First-principles data

Calculations on vacancy-compensated Ho-doped Pca2₁ HfO<sub>2</sub>, Ho on 12.5% of cation sites and vacancies on 3.12% of O sites (cell relaxed to zero stress, single Hf<sub>28</sub>Ho<sub>4</sub>O<sub>62</sub> SQS, lowest-energy polarization inversion path found with no imposed uniformity, 32 f.u.) with r2SCAN+rVV10 (remark: not checked against measurements; its saddle is one of uniform reversal) yield a ΔE<sub>sw</sub> (switching barrier) of 36.7 meV per formula unit.